| crystal | space group | system | theory | remark | result |
|---|---|---|---|---|---|
| PbO2 | No. 141 | +3% equibiaxial strain in (100), other strain components zero | HSEsol | doubtful | theoretical Eg^dir 1.117 eV |
| MnCuZn6 | Fm-3m | - | WC | not the ground state | electronic density of states near the Fermi level (within about 0.2 eV) 0.426 states/eV per atom; DOS spin polarization near EF -5.37 %; largest on-site spin moment 2.478 Bohr magnetons |
| AgInSn | F-43m | - | DFT-r2SCAN | - | crystal density 7.668 g cm⁻³; mean NN distance 2.885 Å; cell length a 6.662 Å; ⟨d⟩ from the Ag site to its 8 NNs 2.885 Å |
| PdMo | No. 51 | - | OFR2 | - | cell volume per atom 14.8 Å³ per atom |
| Mn4WNb | No. 164 | (0001) in-plane biaxial strain of +1% | DFT-HSE06 | doubtful: the average over energy may be far from the value at the Fermi level itself, and can even change the other way | electronic density of states near the Fermi level (within about 0.4 eV) 0.820 states/eV per atom |
| Ta5W2 | C2/m | -1% biaxial strain in the (001) plane | DFT-r2SCAN | - | maximum distance from W to its first-shell neighbors 2.815 Å; strain perpendicular to the (001) plane 0.943 % |
| AuK2Cs3As2 | No. 166 | - | PET-OMat-S (machine-learned potential) | - | E_f -0.42 eV/atom |
| C8H6As2O2Te4 | P-1 | at 1.5 GPa | optB86b-vdW | - | electronic density of states near the Fermi level (within about 0.4 eV) 0.133 states/eV per atom |
| MnCoSi | I4mm | - | DFT-PBEsol | - | magnetic moment 0.73 μB per atom |
| GaAl6Sb4As3 | R3m | - | DFT-PBEsol | - | cell volume per atom 26.4 Å³ per atom |
| AlPt6Zr | No. 123 | - | r2SCAN+SOC | - | cell volume per atom 15.5 Å³ per atom |
| α-TeO2 | - | (001) in-plane biaxial strain of +3% | DFT-PBEsol | doubtful: two programs disagree under PBEsol | harmonic mean of the directional hole effective masses 2.774 mₑ |
| Cd2CaK2Te4 | No. 12 | - | DFT-HSE06 | - | theoretical band-gap energy 2.10 eV |
| Ni8Zr | No. 139 | keeping the ZrIr8 lattice | DFT-r2SCAN | - | magnetic moment 0.46 μB per atom |
| 6R-TaS2 | - | - | rev-vdW-DF2 | - | electronic density of states near the Fermi level (within about 0.2 eV) 0.577 states/eV per atom |
| TlBa2PCl2 | No. 187 | (0001) in-plane biaxial strain of +4.5% | DFT-PBEsol | - | theoretical band-gap energy 0.34 eV |
| SnCuNi3Ca2Si | No. 156 | keeping the Ca2Ni3CuSiGe lattice | SOGGA | - | theoretical band-gap energy 0.00 eV |
| Al2NiRh4Cr | No. 123 | - | DFT (LDA) | - | magnetic moment 0.41 μB per atom |
| SnAl2MgO6 | No. 164 | P = 1.5 GPa | HSE06+D3 | - | photon energy at which the absorption coefficient reaches 10 μm⁻¹ 6.384 eV; R(589 nm) 7.035 %; index of refraction at 589 nm 1.722; 589 nm extinction coefficient 0.010; index of refraction at 193 nm 1.930; 193 nm extinction coefficient 0.159 |
| HfLi2BaSe4 | No. 121 | - | DFT (LDA) | - | CBM effective mass 0.79 mₑ |
| AsNO2F6 | No. 12 | P = 1 GPa | DD-PBE0 | - | theoretical band-gap energy 9.84 eV |
| CoNaCs2C6N6 | No. 225 | - | DFT-HSE06 | - | theoretical band-gap energy 6.85 eV |
| Ag2YSi2 | No. 139 | - | DFT-PBEsol | without LO-TO splitting | highest Γ-point phonon frequency 488 1/cm |
| Ga2SiO5 | No. 62 | P = 6 GPa | DFT-r2SCAN | - | cell volume per atom 10.9 Å³ per atom |
| CdZn3SSe3 | Cm | - | PET-OMat-S (machine-learned potential) | - | E_f -0.70 eV/atom |
| NaLiSn4Cl10 | I422 | - | DFT-r2SCAN | - | theoretical band-gap energy 3.14 eV |
| ordered AlP0.5As0.25Sb0.25 | No. 156 | - | B3PW91 | - | theoretical Eg^dir 1.537 eV |
| ordered Ga0.625Al0.375N | No. 38 | - | DFT-HSE06 | - | theoretical band-gap energy 3.80 eV |
| ordered Hg0.5Zn0.5S0.25Se0.75 | No. 160 | - | DFT-PBEsol | - | E_f -0.40 eV/atom |
| Sr6AlGaO2 | P4/mmm | P4/mmm order with 67% unlike pairs | DFT (LDA) | - | electronic density of states near the Fermi level (within about 0.4 eV) 0.712 states/eV per atom |
| In4Cu2Co | No. 166 | - | DFT-PBEsol | - | cell volume per atom 17.8 Å³ per atom |
| GeSi10C5 | P3m1 | at 4 GPa | DFT-r2SCAN | - | theoretical band-gap energy 0.00 eV |